## intermetallic MnAuZn2 (space group I-4m2), (100) facet, film 4.0 angstroms in thickness
r2SCAN results
magnetic moment per atom: 1.1 μB per atom

## ordered Ba0.5Sr0.5Cl2 (space group R-3m), iodine at the chlorine position (10-fold site), 1 out of 16
LC-ωPBE results
calculated widest DOS gap near the Fermi level EF: 11.06 eV
calculated E_LUMO − E_HOMO: 11.06 eV

## intermetallic FeMoCo16 (space group C2/m)
r2SCAN results
remark: doubtful
enthalpy of formation: 0.0 eV/atom

## intermetallic FeNi5 (space group P4/mmm), (110) facet, film 3.5 angstroms in thickness
HSE06 results
remark: doubtful: it includes the strain energy of another functional's geometry
surface formation energy: 1.6 J m⁻²

## SrCu2B2O6 (space group I4/mcm)
HSE12s results
remark: not the ground state; doubtful
calculated widest DOS gap near the Fermi level EF: 4.778 eV

## ilmenite-type TiNiO3, (11-20) facet, film 7.5 angstroms in thickness
PBEsol results
remark: not the ground state
surface formation energy: 1.4 J m⁻²

## MgYNi2Si2 (magnesium yttrium nickel silicide) (space group P-3m1), (11-20) facet, film 6.0 angstroms in thickness
HSE06 results
remark: doubtful: it includes the strain energy of another functional's geometry
surface formation energy: 1.6 J m⁻²

## MnGa2O4 (manganese gallium oxide) (space group C2/m), (110) facet, film 14.3 angstroms in thickness
HSE06 results
remark: not the ground state
valence band maximum below the vacuum level: 5.8 eV

## intermetallic Y2ScCu3 (space group P4/mmm), (110) facet, film 9.5 angstroms in thickness
HISS results
remark: doubtful: it includes the strain energy of another functional's geometry
surface formation energy: 1.2 J m⁻²

## NpOs2Si2 (neptunium osmium silicide) (space group I4/mmm), (100) facet, film 6.2 angstroms in thickness
PBEsol+SOC results
magnetic moment per atom: 0.7 μB per atom

## AlGa7N6P2 (space group Pm), neutral oxygen interstitial, supercell of 32 atoms
HSE06 results
remark: doubtful
calculated widest DOS gap near the Fermi level EF: 0.695 eV

## Ni2AgIn2 (space group P3m1), (11-20) surface, 4.3 Å film
PET-OMat-S (machine-learned potential) results
surface formation energy: 0.8 J m⁻²

## Ga5Al2P7 (gallium aluminum phosphide) (space group R3m), neutral lithium interstitial, supercell of 42 atoms
BEEF-vdW results
calculated widest DOS gap near the Fermi level EF: 1.528 eV
calculated E_LUMO − E_HOMO: 0.000 eV

## Y2Sc3In2N7 (yttrium scandium indium nitride) (space group R3m), oxygen at the nitrogen position (site 3 of 7), 1 out of 21
PBEsol results
remark: doubtful: it relaxed to a cell whose proportions differ from the given one's by over 8%
substitutional energy: -3.0 eV

## rock salt SrO (space group Fm-3m), calcium at the strontium position, 1 out of 16
evGW0@r2SCAN results
calculated widest DOS gap near the Fermi level EF: 5.045 eV
calculated E_LUMO − E_HOMO: 5.045 eV
expt.: undoped SrO (Fm-3m): band gap 5.7 eV

## intermetallic Pt2Al (space group I4/mmm), neutral aluminum vacancy, supercell of 27 atoms
r2SCAN results
density of states N(E) averaged over approximately EF ± 0.4 eV: 0.360 states/eV per atom